Calculated properties

formula & space group & case & functional & result & observed \\
\hline
dicopper antimonide (Cu$_{2}$Sb) & - & (001)-oriented film, about 12 Å thick, with Sn for the outermost Sb & PW91 & electronic density of states near the Fermi level (within about 0.2 eV) 0.355 states/eV per atom & - \\
Sr2SeS & P4/mmm & - & r2SCAN meta-GGA & computed largest energy gap near the Fermi level 2.758 eV; computed electronic gap between occupied and empty levels 2.758 eV & - \\
GeSSe & P3m1, trigonal & - & PBE+D3(BJ) & arithmetic mean of the Voigt and Reuss shear moduli 23.98 GPa; Hill-averaged Young's modulus 60.10 GPa; C$_{11}$ 134.5 GPa; C$_{12}$ 42.67 GPa; C$_{13}$ 15.44 GPa; C$_{33}$ 35.29 GPa & - \\
Sc$_{2}$TiSiO$_{7}$ & Cm, monoclinic & - & MACE-MPA-0 (machine-learned potential) & bulk elastic modulus 137 GPa & - \\
InGa$_{2}$SbBi$_{2}$ & P3m1, trigonal & neutral vacant Bi site (VBi) (next to 3 Ga and 1 In), 24-atom cell, from the pure elements & DFT (PBEsol) & defect formation enthalpy ΔH$_{f}$ 1.98 eV & - \\
Li$_{2}$GaPTe & P4/mmm, tetragonal & - & DFT (PBE) & electronic density of states near the Fermi level (within about 0.2 eV) 0.262 states/eV per atom & - \\
Ga2Al2N3As & P3m1 & neutral Al-on-As antisite, 32-atom cell & DFT (PBE) & mean radial displacement of the defect's first coordination shell (positive outward) -0.037 Å; displacement d$_{max}$ of the most displaced host atom 0.203 Å & - \\
SnGeSiN4 & P21/m & (010) surface, 4.7 Å film & DFT (PBE) & E$_{surf}$ 1.85 J m⁻² & - \\
HfSTe & P$\bar{6}$m2, hexagonal & neutral vacant Te site (VTe), 24-atom cell, from the pure elements & optB88-vdW & defect formation enthalpy ΔH$_{f}$ 1.55 eV & - \\
(100)-oriented alpha-cristobalite-like carbon dioxide surface & - & 4.0 Å film & DFT-LDA & ionization potential (IP) 8.11 eV & - \\
ScInAlN3 & P3m1 & Pb substituting for In, under -1.5% of biaxial strain in the (0001) plane, 1 in 4 & DFT (PBEsol) & unit-cell edge length a 3.075 Å; lattice parameter c 7.783 Å; average distance from the dopant site to its 6 nearest neighbors 2.359 Å; volume change per atom 1.555 % & - \\
(001)-oriented CoCu$_{5}$ surface & P2/m, monoclinic & 18.5 Å film & MEAM (force field) & E$_{surf}$ 1.19 J m⁻² & - \\
ordered Mg$_{0.5}$Zn$_{0.5}$Sn$_{0.5}$Ge$_{0.5}$O$_{3}$ & R3, rhombohedral & - & rigid-ion Morse (force field) & C$_{44}$ 49.80 GPa; frequency of the highest optical mode at Γ in the computed cell 807.9 cm⁻¹; formation energy referenced to the R3 phases of MgZnGe$_{2}$O$_{6}$ and MgZnSn$_{2}$O$_{6}$ 7.770 meV per atom; Poisson's ratio from the Hill-averaged bulk and shear moduli 0.302; longitudinal sound speed in the polycrystalline material 6.618 km/s; transverse elastic wave velocity in the polycrystal 3.527 km/s & - \\
(10$\bar{1}$0)-oriented ZrAlN$_{2}$ surface & P$\bar{3}$m1, trigonal & 7.8 Å film & DFT (PBE) & ⟨d$_{NN}$⟩ 2.068 Å; height difference between the highest and lowest nuclei in the film 6.526 Å; separation of the closest pair of atoms 1.995 Å & - \\
(001)-oriented rock-salt scandium mononitride surface & - & 20.3 Å film & r2SCAN meta-GGA & E$_{surf}$ 1.37 J m⁻² & - \\
wurtzite AlP & P63mc & neutral H interstitial, 36-atom cell & AM05 & computed largest energy gap near the Fermi level 1.417 eV; computed electronic gap between occupied and empty levels 0.000 eV & undoped AlP (zincblende, F-43m): band gap = 2.43 eV (300 K, indirect) \\